Simulation summary

Crystal; System; Method; Remark; Result
hydroxylated m-ZrO2(-111) slab with 4.5 bridge-bonded OH per nm² of surface; C atom (bonded to H and 2 C) of intact adsorbed hexafluoroacetylacetone (enol), coverage 0.75 per nm²; PBEsol ΔSCF on r²SCAN+rVV10 geometries; "not checked against measurements; at best metastable, as a reacted form is lower; a bond of the surface opens"; C 1s CLS (ref. C bonded to H and 2 C in Hhfac gas) -2.16 eV
zinc- and titanium-codoped wurtzite AlN, with 8.33% and 8.33% of cation sites occupied, respectively; stress-free, one quasi-random Al40Zn4Ti4N48 cell; DFT (r2SCAN); the same calculation in r2SCAN+rVV10 missed its lab check; "εxx^∞ (x ⊥ c) 4.68; electronic dielectric constant along [0001] 5.08"
OH-terminated amorphous Al2O3 (7.2 OH nm⁻²); "reaction [C11H19O2]* + Mo(CO)6 → [C11H19O2]Mo(CO)5* + CO at a full inhibitor layer of 2,2,6,6-tetramethyl-3,5-heptanedione (enol) (bound by Hthd + OH* → C11H19O2* + H2O; 1.8 per nm²), 1.11 nm² cell, gas at 10 Pa"; transition-state theory on HSE06-D3(BJ)//r²SCAN+rVV10; "not checked against measurements; one patch of a glass that a learned potential made; the slab has a lower form; with estimated vibrations"; "Arrhenius activation energy Ea with the adsorbed state as initial state, T = 250 °C 2.04 eV; decadic logarithm of the rate coefficient in s⁻¹ for reaction out of the adsorbed state at 250 °C -7.4; base-10 logarithm of the reverse rate coefficient in s⁻¹ at 250 °C 6.7; log10 γ (γ = reaction probability per collision) at 250 °C -20.7"
the reaction Ir(acac)3* → Ir(CH3C(O)CHC(CH2)O)(acac)2* + H* on Al/Ir-terminated IrAl(110); acac: acetylacetonate; harmonic transition-state theory on rev-vdW-DF2; this method missed its lab check on barriers; "log10 of the forward rate constant in s⁻¹ at 200 °C 8.7; log10 of the forward rate constant in s⁻¹ at 300 °C 9.5; log10 of the forward rate constant in s⁻¹ at 400 °C 10.1; common logarithm of the rate constant of the back reaction in s⁻¹ per site, at 300 °C and unit coverages -4.8; log10 of the reaction probability per gas-surface collision at 300 °C -1.2"
O-site vacancy in amorphous quaternary In–Ga–Zn–O, In:Ga:Zn = 2:1:2; -; hybrid DFT (HSE06); "a learned potential made the glass; probably too shallow; leaves out levels buried in the valence band; some of its traps are shallow in r2SCAN, and may ionise in a larger cell"; std. dev. over sites of the occupied defect KS level, charge 0 0.37 eV
(001)-oriented polar orthorhombic Hf0.5Zr0.5O2 (space group Pca2_1) between short-circuited titanium-terminated TiN(111) electrodes; 8 cation planes thick, ordered alloy, rock-salt TiN strained to fit the film, abrupt single-domain model, polarization counted from cubic fluorite, with 1 O added for each outermost cation at its top interface, at the bottom electrode; RPBE on r²SCAN+rVV10 geometries; "the same calculation in r2SCAN+rVV10 missed its lab check; a band edge is near the Fermi level in r2SCAN+rVV10, so carriers may spill into the film; includes any change in the interface's bonding"; n-type SBH difference between polarization states (away from minus toward the electrode) 0.37 eV
amorphous HfO2 with 6.7 OH per nm²; "reaction O-H* + Hf(OtBu)4 → O-Hf(OtBu)3* + tBuOH (Hf(OtBu)4 = tetrakis(tert-butoxo)hafnium) at a full inhibitor layer of aniline (bound by aniline + OH* → C6H6N* + H2O; 4.2 per nm²), 1.19 nm² cell, gas at 10 Pa"; transition-state theory on ωB97M-V//r²SCAN+rVV10; "not checked against measurements; a surface atom is drawn up, over an unknown barrier; an unconfirmed saddle; one patch of a glass that a learned potential made; with estimated vibrations"; "base-10 logarithm of the reverse rate coefficient in s⁻¹ at 250 °C 9.9; log10 γ (γ = reaction probability per collision) at 250 °C -23.3"
gas-phase reaction La(guan)3 → La(guan)2 + guan; guan: N,N'-diisopropyl-2-dimethylamidoguanidinato; a collision-limit estimate on ωB97M-V//PBE0-D3(BJ); "not checked against measurements; the functionals disagree widely"; "log10 of the upper limit to the high-pressure-limit rate constant (s⁻¹) at 200 °C -32.1; log10 of the upper limit to the high-pressure-limit rate constant (s⁻¹) at 300 °C -22.5; log10 of the upper limit to the high-pressure-limit rate constant (s⁻¹) at 400 °C -15.8"
an isolated pair of neutral He and V atoms; lowest electronic state found, head-on collision, by centre-of-mass energy; scalar-relativistic r²SCAN; "not checked against measurements; r2SCAN's free V atom has a configuration that isn't the lowest in CCSD(T)"; "minimum internuclear distance at a collision energy of 1 eV 1.519 Å; minimum internuclear distance at a collision energy of 3 eV 1.299 Å; minimum internuclear distance at a collision energy of 10 eV 1.053 Å; minimum internuclear distance at a collision energy of 30 eV 0.806 Å; minimum internuclear distance at a collision energy of 100 eV 0.546 Å"
clean Si-Co-Si trilayer-terminated CoSi2(111) with adsorbed SiF4; coverage 0.91 per nm², reacted: split into SiF3 (on Co) and F (on Si), 1 Si-F bond opened; vdW-DF2; "not checked against measurements; other products may be lower"; reactive chemisorption energy, gas-phase reference (negative = exothermic) -0.25 eV
the reaction Ta((CH3)3CNH)(NH)* → Ta((CH3)3CNH2)N* on N-terminated ε-TaN(10-11); -; rev-vdW-DF2; this method missed its lab check; forward activation barrier from the adsorbed reactant 1.70 eV
low-density amorphous InGaZnO4 (4.75 g/cm³); "In atom (with a share of the trapped electrons; neighbours O at 2.07, 2.15, 2.19 and 2.30 Å; nearest metal In at 2.96 Å; 1.95 Å from the defect) at an O vacancy (charge 0; the missing O was bonded to 3 In; nearest metals In at 1.9 Å, In at 2.0 Å, In at 3.0 Å, Zn at 3.3 Å and In at 3.6 Å)"; r²SCAN ΔSCF; "not checked against measurements; a learned potential made the glass"; In 3d binding energy relative to the average for indium in the defect-free film -0.66 eV
one Zr atom on free-standing monolayer h-BN with a divacancy; -; HSE06+rVV10 on r²SCAN+rVV10 geometries; "not checked against measurements; an electronic state is unsure; leaving the opening costs more"; permeation barrier across the sheet, referenced to the landing site 1.49 eV
the reaction CH2C(C)CH2* + O* → CH2C(C)CH* + OH* on Ru(10-11); -; optB88-vdW//rev-vdW-DF2; the same calculation in rev-vdW-DF2 missed its lab check; E_act vs. separately adsorbed reactants 1.69 eV
As dangling bond with one As, one Ga and one In back-bond near the Al2O3/As-terminated In0.5Ga0.5As(001) interface; 1.3 Å into the In0.5Ga0.5As from interface 1, the upper As-terminated (001) face of In0.5Ga0.5As against Al2O3, total charge 0, reaction: As-H + H2O → As-OH + H2; DFT (r2SCAN); "one path at one site in one model; an end point may not be fully relaxed; more than one step, with one saddle converged; the path dips below its end; only H's modes are counted; not checked against measurements"; "ZPE correction to the forward barrier (H) -0.154 eV; ZPE(TS) − ZPE(initial state), D isotope -0.109 eV; ΔZPE‡_rev (H) -0.007 eV; change in reverse barrier height due to zero-point energy, D case -0.005 eV; ΔZPE of reaction for H -0.147 eV; reaction ZPE change, products minus reactants, with D -0.104 eV"
the gas-phase dissociative electron attachment e⁻ + SiHFClI → SiHClI + F⁻; -; CCSD(T)//ωB97X-D3(BJ); not checked against measurements; 0 K thermochemical threshold energy 3.17 eV